- Ag8PbCd3Zn12Ga8S32 (No. 1): r2SCANh enthalpy of formation -0.8 eV per atom
- CaYIO6 (No. 163): r²SCAN enthalpy of formation -2.1 eV per atom